compound; case; theory; remark; initial-state gallium 1s core-electron binding energy minus its mean value in the film without defects [eV]; Ga 1s binding energy shift in the initial-state approximation, relative to the same atom without the defect [eV]
InGaZnO4 in the amorphous state; "Ga atom (bonded to 4 O; 2.59 Å from the defect) at interstitial H (charge -1; as a hydroxyl; nearest metals Zn at 2.3 Å, Ga at 2.3 Å, Ga at 2.5 Å, Ga at 2.6 Å and Zn at 2.9 Å)"; r²SCAN; "not checked against measurements; a learned potential made the glass; it may ionize in a larger cell; metals trap two of the electrons, and in HSE06 such forms are almost never as stable as charge +1; without the cell's charged background, about 0.2 eV higher per unit of positive charge; with the core hole its sign may differ"; -0.06; -0.03
amorphous In-Ga oxide (In:Ga = 3:1); "Ga atom (bonded to 5 O; 3.02 Å from the defect) at interstitial H (charge -1; as H on metal; nearest metals In at 1.8 Å, In at 1.9 Å, Ga at 2.8 Å, Ga at 3.0 Å and Ga at 3.7 Å)"; r²SCAN; "not checked against measurements; a learned potential made the glass; usually not the lowest form at this charge; without the cell's charged background, about 0.2 eV higher per unit of positive charge; with the core hole its sign may differ"; -0.13; 0.10
amorphous phase of In-Ga-Zn-O with 2:2:1 cation stoichiometry; "Ga atom (bonded to 5 O; 3.99 Å from the defect) at interstitial H (charge -1; as H on metal; nearest metals Zn at 1.6 Å, In at 2.0 Å, In at 3.3 Å, Ga at 3.4 Å and In at 3.6 Å)"; r²SCAN; "not checked against measurements; a learned potential made the glass; usually not the lowest form at this charge; includes a lasting rearrangement of the glass; without the cell's charged background, about 0.2 eV higher per unit of positive charge; with the core hole its sign may differ"; -0.19; 0.02
Ga2O3 in the amorphous state; "Ga atom (bonded to 4 O; 2.44 Å from the defect) at interstitial H (charge +1; as a hydroxyl; nearest metals Ga at 2.4 Å, Ga at 2.4 Å, Ga at 2.7 Å, Ga at 2.7 Å and Ga at 2.7 Å)"; r²SCAN; "not checked against measurements; a learned potential made the glass; without the cell's charged background, about 0.2 eV higher per unit of positive charge; with the core hole its sign may differ"; 0.09; 0.19
amorphous phase of In-Ga-Zn-O with 3:1:1 cation stoichiometry; "Ga atom (with a share of the trapped electrons; neighbours O at 1.91, 1.93, 2.06 and 2.23 Å; nearest metal In at 2.68 Å; 1.56 Å from the defect) at an O vacancy (charge 0; the missing O was bonded to 1 In and 2 Ga; nearest metals Ga at 1.6 Å, In at 1.7 Å, Ga at 2.4 Å, Zn at 2.6 Å and In at 3.4 Å)"; r²SCAN; "not checked against measurements; a learned potential made the glass; with the core hole its sign may differ"; 0.52; 0.36
amorphous indium gallium oxide with an atomic In:Ga ratio of 1:5; "Ga atom (bonded to 5 O; 3.23 Å from the defect) at interstitial H (charge -1; as H on metal; nearest metals Ga at 1.7 Å, In at 2.0 Å, Ga at 3.1 Å, Ga at 3.2 Å and Ga at 3.2 Å)"; r²SCAN; "not checked against measurements; a learned potential made the glass; usually not the lowest form at this charge; includes a lasting rearrangement of the glass; without the cell's charged background, about 0.2 eV higher per unit of positive charge; with the core hole its sign may differ"; -0.04; 0.04
amorphous phase of In-Ga-Zn-O with 4:2:3 cation stoichiometry; "Ga atom (neighbours O at 1.83, 1.84 and 1.87 Å; H at 1.64 Å; nearest metal Ga at 3.18 Å; 1.64 Å from the defect) at an O vacancy holding one H (charge +1; as H on metal; the missing O was bonded to 2 In and 2 Ga; nearest metals Ga at 1.8 Å, Ga at 2.1 Å, In at 2.5 Å, In at 2.5 Å and Zn at 3.2 Å)"; r²SCAN; "not checked against measurements; a learned potential made the glass; without the cell's charged background, about 0.2 eV higher per unit of positive charge; with the core hole its sign may differ"; 0.41; 0.28
amorphous In-Ga-Zn oxide (In:Ga:Zn = 2:1:1); "Ga atom (neighbours O at 1.83, 1.86 and 1.95 Å; H at 1.57 Å; nearest metal In at 3.02 Å; 1.57 Å from the defect) at interstitial H (charge -1; as H on metal; nearest metals Ga at 1.6 Å, Zn at 2.4 Å, In at 2.7 Å, In at 3.3 Å and In at 3.3 Å)"; r²SCAN; "not checked against measurements; a learned potential made the glass; usually not the lowest form at this charge; without the cell's charged background, about 0.2 eV higher per unit of positive charge; with the core hole its sign may differ"; 0.06; -0.10
amorphous phase of In-Ga-Zn-O with 1:3:2 cation stoichiometry; "Ga atom (bonded to 5 O; 3.91 Å from the defect) at an O vacancy holding two H (charge 0; as two H on metals; the missing O was bonded to 2 Ga and 1 Zn; nearest metals Ga at 1.7 Å, Zn at 2.0 Å, Ga at 2.0 Å, Ga at 3.1 Å and In at 3.4 Å)"; r²SCAN; "not checked against measurements; a learned potential made the glass; with the core hole its sign may differ"; 0.48; 0.10
amorphous In-Ga-Zn oxide (In:Ga:Zn = 2:1:2); "Ga atom (bonded to 4 O; 3.91 Å from the defect) at interstitial H (charge -1; as H on metal; nearest metals Zn at 1.6 Å, In at 2.0 Å, Zn at 2.8 Å, Zn at 3.5 Å and Zn at 3.6 Å)"; r²SCAN; "not checked against measurements; a learned potential made the glass; usually not the lowest form at this charge; without the cell's charged background, about 0.2 eV higher per unit of positive charge; with the core hole its sign may differ"; -0.09; -0.04
amorphous phase of In-Ga-Zn-O with 3:1:2 cation stoichiometry; "Ga atom (bonded to 4 O; 3.01 Å from the defect) at an O vacancy holding two H (charge 0; as two H on metals; the missing O was bonded to 4 In; nearest metals In at 1.9 Å, In at 2.2 Å, In at 2.4 Å, In at 2.4 Å and Ga at 3.4 Å)"; r²SCAN; "not checked against measurements; a learned potential made the glass; with the core hole its sign may differ"; -0.07; 0.00
amorphous phase of In-Ga-Zn-O with 3:2:1 cation stoichiometry; "Ga atom (bonded to 4 O; to 5 O without the defect; 2.32 Å from the defect) at an O vacancy (charge +2; the missing O was bonded to 2 In and 1 Ga; nearest metals In at 2.2 Å, Ga at 2.3 Å, In at 2.6 Å, In at 3.0 Å and Ga at 3.4 Å)"; r²SCAN; "not checked against measurements; a learned potential made the glass; without the cell's charged background, about 0.2 eV higher per unit of positive charge; with the core hole its sign may differ"; 0.26; 0.41
amorphous phase of In-Ga-Zn-O with 1:4:1 cation stoichiometry; "Ga atom (bonded to 4 O; to 5 O without the defect; 3.41 Å from the defect) at an O vacancy holding one H (charge +1; as H on metal; the missing O was bonded to 1 In and 2 Ga; nearest metals Ga at 1.7 Å, Ga at 1.9 Å, In at 2.2 Å, Ga at 3.4 Å and In at 3.4 Å)"; r²SCAN; "not checked against measurements; a learned potential made the glass; without the cell's charged background, about 0.2 eV higher per unit of positive charge; with the core hole its sign may differ"; -0.17; 0.31
amorphous In-Ga oxide (In:Ga = 1:2); "Ga atom (bonded to 4 O; 3.56 Å from the defect) at interstitial H (charge +1; as a hydroxyl; nearest metals Ga at 2.5 Å, Ga at 2.5 Å, Ga at 2.7 Å, Ga at 3.3 Å and Ga at 3.5 Å)"; r²SCAN; "not checked against measurements; a learned potential made the glass; without the cell's charged background, about 0.2 eV higher per unit of positive charge; with the core hole its sign may differ"; -0.22; 0.21
amorphous gallium zinc oxide with an atomic Ga:Zn ratio of 5:1; "Ga atom (bonded to 5 O; 3.11 Å from the defect) at interstitial H (charge -1; as a hydroxyl; nearest metals Ga at 2.3 Å, Zn at 2.8 Å, Ga at 3.0 Å, Ga at 3.1 Å and Ga at 3.1 Å)"; r²SCAN; "not checked against measurements; a learned potential made the glass; metals trap two of the electrons, and in HSE06 such forms are almost never as stable as charge +1; without the cell's charged background, about 0.2 eV higher per unit of positive charge; with the core hole its sign may differ"; -0.15; 0.00
amorphous phase of In-Ga-Zn-O with 1:1:2 cation stoichiometry; "Ga atom (bonded to 4 O; 3.88 Å from the defect) at an O vacancy (charge +2; the missing O was bonded to 1 In, 1 Ga and 2 Zn; nearest metals Zn at 1.7 Å, In at 2.3 Å, Ga at 2.5 Å, Zn at 3.1 Å and Zn at 3.3 Å)"; r²SCAN; "not checked against measurements; a learned potential made the glass; includes a lasting rearrangement of the glass; without the cell's charged background, about 0.2 eV higher per unit of positive charge; with the core hole its sign may differ"; 0.52; 0.21
amorphous phase of In-Ga-Zn-O with 2:3:1 cation stoichiometry; "Ga atom (bonded to 4 O; 3.26 Å from the defect) at interstitial H (charge -1; as a hydroxyl; nearest metals Zn at 2.4 Å, In at 2.5 Å, In at 2.5 Å, In at 2.6 Å and In at 2.9 Å)"; r²SCAN; "not checked against measurements; a learned potential made the glass; metals trap two of the electrons, and in HSE06 such forms are almost never as stable as charge +1; includes a lasting rearrangement of the glass; without the cell's charged background, about 0.2 eV higher per unit of positive charge; with the core hole its sign may differ"; 0.14; 0.06
amorphous phase of In-Ga-Zn-O with 1:2:1 cation stoichiometry; "Ga atom (bonded to 5 O; 3.74 Å from the defect) at an O vacancy holding one H (charge +1; as H on metal; the missing O was bonded to 1 In, 2 Ga and 1 Zn; nearest metals Ga at 1.8 Å, In at 2.0 Å, Ga at 2.5 Å, Zn at 2.6 Å and Ga at 3.7 Å)"; r²SCAN; "not checked against measurements; a learned potential made the glass; without the cell's charged background, about 0.2 eV higher per unit of positive charge; with the core hole its sign may differ"; -0.04; 0.11
amorphous phase of In-Ga-Zn-O with 1:3:6 cation stoichiometry; "Ga atom (bonded to 4 O; 2.68 Å from the defect) at an O vacancy (charge +2; the missing O was bonded to 1 In, 1 Ga and 1 Zn; nearest metals Ga at 2.3 Å, Zn at 2.4 Å, In at 2.5 Å, Ga at 2.7 Å and Zn at 3.2 Å)"; r²SCAN; "not checked against measurements; a learned potential made the glass; without the cell's charged background, about 0.2 eV higher per unit of positive charge; with the core hole its sign may differ"; -0.01; 0.48
amorphous indium gallium oxide with an atomic In:Ga ratio of 1:1; "Ga atom (bonded to 5 O; 3.80 Å from the defect) at interstitial H (charge -1; as H on metal; nearest metals In at 1.8 Å, Ga at 2.1 Å, In at 2.3 Å, Ga at 3.3 Å and In at 3.4 Å)"; r²SCAN; "not checked against measurements; a learned potential made the glass; usually not the lowest form at this charge; without the cell's charged background, about 0.2 eV higher per unit of positive charge; with the core hole its sign may differ"; -0.23; -0.04
amorphous gallium zinc oxide with an atomic Ga:Zn ratio of 2:1; "Ga atom (bonded to 5 O; to 4 O without the defect; 2.51 Å from the defect) at interstitial H (charge -1; as a hydroxyl; nearest metals Ga at 2.4 Å, Ga at 2.4 Å, Ga at 2.5 Å, Ga at 2.5 Å and Ga at 2.6 Å)"; r²SCAN; "not checked against measurements; a learned potential made the glass; metals trap two of the electrons, and in HSE06 such forms are almost never as stable as charge +1; without the cell's charged background, about 0.2 eV higher per unit of positive charge; with the core hole its sign may differ"; 0.28; -0.13
amorphous phase of In-Ga-Zn-O with 4:1:1 cation stoichiometry; "Ga atom (neighbours O at 1.88, 1.91, 1.92 and 1.99 Å; H at 1.72 Å; nearest metal In at 3.05 Å; 1.72 Å from the defect) at an O vacancy holding two H (charge 0; as two H on metals; the missing O was bonded to 2 In, 1 Ga and 1 Zn; nearest metals Ga at 2.0 Å, In at 2.4 Å, Zn at 2.4 Å, In at 2.5 Å and In at 3.2 Å)"; r²SCAN; "not checked against measurements; a learned potential made the glass; with the core hole its sign may differ"; 0.02; 0.14
amorphous In-Ga-Zn oxide (In:Ga:Zn = 1:1:4); "Ga atom (with a share of the trapped electrons; neighbours O at 1.84, 1.96 and 2.08 Å; nearest metal Zn at 2.41 Å; 2.56 Å from the defect) at interstitial H (charge -1; as a hydroxyl; nearest metals Zn at 2.2 Å, Zn at 2.4 Å, Zn at 2.4 Å, Ga at 2.6 Å and In at 2.9 Å)"; r²SCAN; "not checked against measurements; a learned potential made the glass; it may ionize in a larger cell; metals trap two of the electrons, and in HSE06 such forms are almost never as stable as charge +1; without the cell's charged background, about 0.2 eV higher per unit of positive charge; with the core hole its sign may differ"; -0.06; -0.25